Computed values

Q: What does r²SCAN give for Cu2MgGeTe4 (space group I-42m) (temperature: 600, carriers: electrons, doping: 19)?
A: The mobility of electrons at 600 K by AMSET along the second-best axis is 142 cm²/(V s), the share of polar phonons in the pure crystal's scattering of electrons at 600 K is 76 %, the rate at which polar phonons scatter electrons in the pure crystal at 600 K is 24.1 per ps, the mobility with 10¹⁹ electrons per cm³ at 600 K by AMSET is 87 cm²/(V s), the conductivity with 10¹⁹ electrons per cm³ at 600 K by AMSET is 172 S/cm and the electrons' deformation potential is 3.3 eV.

Task: estimate the r²SCAN result for hexagonal Ca3(BO3)P (space group P63/mmc, hexagonal) (temperature: 600, carriers: electrons, doping: 19).
Answer: mobility of electrons at 600 K by AMSET along the second-best axis 4 cm²/(V s), share of polar phonons in the pure crystal's scattering of electrons at 600 K 98 %, rate at which polar phonons scatter electrons in the pure crystal at 600 K 444.3 per ps, mobility with 10¹⁹ electrons per cm³ at 600 K by AMSET 3 cm²/(V s), conductivity with 10¹⁹ electrons per cm³ at 600 K by AMSET 5 S/cm and peak power factor with electrons at 600 K by AMSET along the best axis 7.2 μW/(cm K²)

Task: estimate the r²SCAN result for monoclinic BaIn2As2 (space group P2/m, monoclinic) (temperature: 600, carriers: electrons, doping: 19).
Answer: mobility of electrons at 600 K by AMSET along the second-best axis 249 cm²/(V s), share of polar phonons in the pure crystal's scattering of electrons at 600 K 97 %, rate at which polar phonons scatter electrons in the pure crystal at 600 K 58.3 per ps, mobility with 10¹⁹ electrons per cm³ at 600 K by AMSET 141 cm²/(V s), conductivity with 10¹⁹ electrons per cm³ at 600 K by AMSET 226 S/cm and peak power factor with electrons at 600 K by AMSET along the best axis 8.9 μW/(cm K²)